A nanosheet of InGaSSe (space group P3m1) (2 layers) was studied in PBE+D3(BJ), where its computed band gap Eg equals 1.17 eV.
Within r2SCAN+rVV10, orthorhombic germanium monosulfide (space group Pnma) is found to have a computed band gap Eg of 1.29 eV. When it is measured, the band gap is 1.8 eV (orthorhombic).
Within GGA-PBEsol, the (11-20) face of cobalt aluminide (CoAl) (space group R-3m) (5.4 Å film) is found to have a computed band gap Eg of 0.00 eV. Experiment gives bulk CoAl (Pm-3m) a band gap of 0 eV (metallic, no gap).
Pb₂TiSnO₆ (space group P4mm) was studied in HSEsol, where its computed band gap Eg equals 2.90 eV.
The (110) surface of CaB6 (space group Pm-3m) (8.8 Å film) was studied in GGA-PBE, where its computed band gap Eg equals 0.00 eV. Experiment gives bulk CaB6 (Pm-3m) a band gap of 1.0 eV.
ordered WS₁.₅Se₀.₅ (space group P2/m) was studied in PBE0@PBE, where its computed band gap Eg equals 2.06 eV.
Within GGA-PBE, beta-tridymite silicon dioxide is found to have a computed band gap Eg of 5.31 eV. When SiO2 (phase not stated) is measured, the band gap is 8.95 eV.
Within LAK, a nanosheet of antimony(III) telluride (Sb₂Te₃) (space group R-3m) (2 layers) is found to have a computed band gap Eg of 0.41 eV. Measurements on bulk Sb2Te3 (tetradymite, R-3m) find a band gap of 0.3 eV (298 K).